First-principles data

Within r²SCAN+rVV10, quasi-harmonic to first order, BaGe7P12 (R-3) is found to have a r²SCAN linear thermal expansion coefficient α_c at 300 K of 7.8 ×10⁻⁶ K⁻¹. Within r²SCAN, quasi-harmonic to first order, cubic boron monophosphide is found to have a r²SCAN linear thermal expansion coefficient α_c at 300 K of 3.1 ×10⁻⁶ K⁻¹. Experimentally, BP (F-43m) has a linear thermal expansion coefficient of 3.65 10⁻⁶/K (zincblende). Within r²SCAN, quasi-harmonic to first order, Mg2GeSiP4 (I-4) is found to have a r²SCAN linear thermal expansion coefficient α_c at 300 K of -2.9 ×10⁻⁶ K⁻¹. Within r²SCAN, quasi-harmonic to first order, Zn2CaN2 (P-3m1) is found to have a r²SCAN linear thermal expansion coefficient α_c at 300 K of 17.2 ×10⁻⁶ K⁻¹. Within r²SCAN, quasi-harmonic to first order, SrTe3O8 (C2/c) is found to have a r²SCAN linear thermal expansion coefficient α_c at 300 K of 8.9 ×10⁻⁶ K⁻¹. Within r²SCAN, quasi-harmonic to first order, MgGeP2 (I-42d) is found to have a r²SCAN linear thermal expansion coefficient α_c at 300 K of 0.3 ×10⁻⁶ K⁻¹. Within r²SCAN, quasi-harmonic to first order, SnBe2SiP4 (I-4) is found to have a r²SCAN linear thermal expansion coefficient α_c at 300 K of 5.3 ×10⁻⁶ K⁻¹. Within r²SCAN, quasi-harmonic to first order, Mg4GeSi (R-3m) is found to have a r²SCAN linear thermal expansion coefficient α_c at 300 K of 14.5 ×10⁻⁶ K⁻¹.